DFT results

- indium arsenide, hafnium on the indium site: r2SCAN+rVV10 with HSE06 band edges (remark: a further charge may be stable; this method missed its lab check) maximum stable charge state 1 e, lowest stable net charge 0.00 e
- B-niobium(V) oxide (C2/c, monoclinic), molybdenum on the niobium site: r2SCAN with HSE06 band edges (remark: a further charge may be stable) maximum stable charge state 1 e, lowest stable net charge -2 e
- gallium arsenide, iron in an interstitial position: r2SCAN with HSE06 band edges (remark: a lower state may be missing; a charge may not be stable) maximum stable charge state 2 e
- c-boron nitride, zirconium on the boron site: DD-RSH-CAM (remark: this method missed its lab check) maximum stable charge state 1 e, lowest stable net charge 0.00 e
- monoclinic gallium(III) oxide, vanadium on the gallium site, Wyckoff letter i, multiplicity 4, bonded to 6 O, mean bond length 2.00 Å: hybrid DFT (HSE06) (remark: this method missed its lab check) maximum stable charge state 2 e, lowest stable net charge 0.00 e
- gallium nitride, gold in an interstitial position: r2SCAN with HSE06 band edges (remark: a lower state may be missing) maximum stable charge state 1 e, lowest stable net charge 0.00 e
- zinc blende cadmium sulphide, phosphorus on the sulfur site: hybrid DFT (HSE06) (remark: not checked against measurements) maximum stable charge state 2 e, lowest stable net charge -1 e
- beta-silicon carbide, niobium on the carbon site: DD-RSH-CAM (remark: a further charge may be stable) maximum stable charge state 3 e, lowest stable net charge 0.00 e
- Zn2SnO4 (P4122), Au on Zn's site, on the 4c site with 4 O neighbours at a mean 1.99 Å: r2SCAN with HSE06 band edges (remark: a further charge may be stable; this method missed its lab check) maximum stable charge state 2 e, lowest stable net charge -1 e
- cubic STO (Pm-3m, cubic), boron in an interstitial position: hybrid DFT (HSE06) (remark: a lower state may be missing; this method missed its lab check) maximum stable charge state 3 e, lowest stable net charge 0.00 e
- zinc blende GeSi, copper on the silicon site: r2SCAN with HSE06 band edges (remark: a further charge may be stable; this method missed its lab check) maximum stable charge state 0.00 e
- ferroelectric lithium tantalate (R3c, rhombohedral), gadolinium on the lithium site: DD-RSH-CAM (remark: a further charge may be stable) maximum stable charge state 2 e, lowest stable net charge 0.00 e
- cubic boron arsenide (F-43m, cubic), chlorine in an interstitial position: r2SCAN with HSE06 band edges (remark: a lower state may be missing) maximum stable charge state 1 e, lowest stable net charge -1 e
- sinoite (disilicon dinitride oxide), palladium on the silicon site: r2SCAN with HSE06 band edges (remark: a charge may not be stable; a further charge may be stable; the carriers may be the host's own) maximum stable charge state 2 e
- zinc selenide, yttrium on the zinc site: hybrid DFT (HSE06) (remark: this method missed its lab check) maximum stable charge state 1 e, lowest stable net charge 0.00 e
- rutile TiO2 (P42/mnm), Bi on Ti's site: r2SCAN with HSE06 band edges (remark: this method missed its lab check) maximum stable charge state 1 e, lowest stable net charge -1 e
- cuprite copper(I) oxide, barium on the copper site: DD-RSH-CAM (remark: a further charge may be stable; this method missed its lab check) maximum stable charge state 1 e, lowest stable net charge 0.00 e
- CuAu-I GaAlAs2, beryllium on the aluminum site, atomically ordered alloy: hybrid DFT (HSE06) (remark: not checked against measurements) maximum stable charge state 0.00 e, lowest stable net charge -1 e
- alpha-germanium selenide, hydrogen on the selenium site: hybrid DFT (HSE06) (remark: this method missed its lab check) maximum stable charge state 1 e, lowest stable net charge -1 e
- silicon carbodiimide nitride (Aea2, orthorhombic), boron on the silicon site: hybrid DFT (HSE06) (remark: a further charge may be stable; not checked against measurements) maximum stable charge state 0.00 e, lowest stable net charge -1 e
- HfZrO4 (Cmmm), interstitial B: hybrid DFT (HSE06) (remark: a lower state may be missing; a further charge may be stable; this method missed its lab check) maximum stable charge state 3 e
- C (Fd-3m), Ag on C's site: r2SCAN with HSE06 band edges maximum stable charge state 2 e, lowest stable net charge -2 e
- monoclinic zirconium dioxide, silicon in an interstitial position: DD-RSH-CAM (remark: a further charge may be stable; a lower state may be missing; this method missed its lab check) maximum stable charge state 4 e, lowest stable net charge 0.00 e
- zinc oxide, arsenic in an interstitial position: DD-RSH-CAM (remark: a lower state may be missing; a further charge may be stable; this method missed its lab check) maximum stable charge state 3 e, lowest stable net charge 0.00 e